At the r²SCAN+rVV10 level, Cs6Pb5GaBr18 (P-1) shows a mass density of 4.82 g cm⁻³, a decomposition energy (negative if stable) of 43 meV/atom and a cohesive energy (E_coh) of 3.10 eV/atom.
According to r2SCAN, MgCd₃O₄ (Cmmm, no. 65) has a compression modulus of 151 GPa.
At the the study of doping limits (r²SCAN+rVV10, against HSE06's band edges) level, PtSeO₃ (P2₁/m, no. 11) shows a Fermi-level limit for hole doping, measured upward from the top of the valence band of -0.69 eV and an n-type dopability limit below the conduction-band minimum (CBM) of 1.45 eV.
According to PBEsol, HfZn (Pm3̄m, no. 221) has a net magnetization of 0.00 μB/atom.
At the r2SCAN level, the (011) facet of BaCuSi (Immm, no. 71) shows a work function Φ of 2.09 eV.
At the HSE06 level, Li₂₄V₈O₃₁(O₂) (Cm, no. 8) shows a calculated band gap of 4.60 eV.
According to HSE06, LuMgAlO4 (Pnma) has a calculated band gap of 5.88 eV.
At the r²SCAN+rVV10 level, Cs₂Na₂HfO₄ (Ibam, no. 72) shows a formation enthalpy of -2.29 eV/atom.
At the r²SCAN+rVV10 level, LuTe₃ (P1̄, no. 2) shows a modulus of elasticity in shear of 13 GPa and a Young's modulus of elasticity of 35 GPa.
According to r2SCAN, LaNbO₄ (I4₁/amd, no. 141) has a mass density of 4.96 g cm⁻³, a decomposition energy (negative if stable) of 77 meV/atom and a cohesive energy (E_coh) of 6.97 eV/atom. Experiment gives LaNbO4 (monoclinic, C2/c) a density of 5.906 g/cm³ (powder, X-ray density, XRD unit cell).
At the r2SCAN level, Ta₅Nb₃C₄ (P2₁/m, no. 11) shows a modulus of elasticity in shear of 143 GPa and a Young's modulus of elasticity of 363 GPa.
According to r2SCAN, Ga₂Zr₇N₇ (P4/nmm, no. 129) has a formation enthalpy of -1.62 eV/atom.
At the r2SCAN level, Ba₂(SO₄)₂·H₂O (P2₁, no. 4) shows a V/N of 13.5 Å³ per atom.
At the HSE06 level, Ca₇Cu₈ZnO₁₆ (P4mm, no. 99) shows a mass density of 4.88 g cm⁻³ and a decomposition energy (negative if stable) of 63 meV/atom.
According to r2SCAN, the (0001) surface of Hf6C2N5 (R-3m) has a r2SCAN-calculated energy of nondissociative adsorption of H₂O of -0.45 eV.
According to r²SCAN+rVV10, CrVSbO₈ (C222₁, no. 20) has a V/N of 15.9 Å³ per atom.
According to r²SCAN+rVV10, LuYS₃ (Pnma, no. 62) has a net magnetization of 0.00 μB/atom.
At the r2SCAN level, Ca₂Pd₄Zn₃ (Cmce, no. 64) shows a calculated band gap of 0.00 eV.
According to r²SCAN+DMFT at 600 K, paramagnetic, four-layer hexagonal BaRuO₃ (double counting: following, kelvin: 600) has a gap in the paramagnetic DMFT spectral function of 0.0 eV.
According to r²SCAN+rVV10, CsTaO₃ (Fd3̄m, no. 227) has a net magnetization of 0.00 μB/atom.
According to r2SCAN, Ca₂Y₄NiGaGe₄ (P2₁/m, no. 11) has a compression modulus of 70 GPa.
According to r2SCAN, WCoSi (Pnma) has a formation enthalpy of -0.30 eV/atom.
According to r2SCAN, Ca₂PbZrO₆ (P2₁/c, no. 14) has a net magnetization of 0.00 μB/atom.
At the r2SCAN level, Ba₂SrCaU₄Pt₈ (Cmm2, no. 35) shows a net magnetization of 0.00 μB/atom.